Simulation summary

an O vacancy in amorphous In-Ga-Zn oxide (In:Ga:Zn = 10:1:1), mean over O sites bonded to 4 In; r²SCAN (remark: a learned potential made the glass; not checked against measurements); energy relative to the average O site (charge +2) -0.03 eV
cubic Sc2O3 [Ia-3], Cl migration by the vacancy mechanism, path: the lowest for long-range travel, on O's site, paired with a vacancy of O, charge +3; PBEsol (remark: a rival form or path lies close; not checked against measurements); lowest principal value of the saddle's elastic dipole less the ground state's orientation average (positive if it expands the crystal) -3.0 eV; middle principal value of the saddle's elastic dipole less the ground state's orientation average (positive if it expands the crystal) -0.7 eV; highest principal value of the saddle's elastic dipole less the ground state's orientation average (positive if it expands the crystal) 15.3 eV
isolated neutral Co–W atom pair, lowest electronic state found, spin-unrestricted; scalar-relativistic r2SCAN (remark: spin-contaminated, so the true ground state's may differ); net number of unpaired spins (2 Å apart) 3
bare TiN(100) surface, reaction APTES → C9H22NO3Si* + H* (by N-H scission, with the H going to the surface's N; APTES = (3-aminopropyl)triethoxysilane), 1.16 nm² cell, gas at 10 Pa; transition-state theory on r2SCAN+rVV10 (remark: this method missed its lab check on sticking probabilities; crowded by its periodic images; the product can fall back, so it assumes a further step that takes 1 s; the product is barely a minimum; with estimated vibrations); log10 of the net rate per site in s⁻¹, ignoring competing reactions (150 °C) -14.8; log10 of the net rate per site in s⁻¹, ignoring competing reactions (250 °C) -11.5; log10 of the net rate per site in s⁻¹, ignoring competing reactions (350 °C) -9.3; log10 of the net rate per site in s⁻¹, ignoring competing reactions (450 °C) -7.6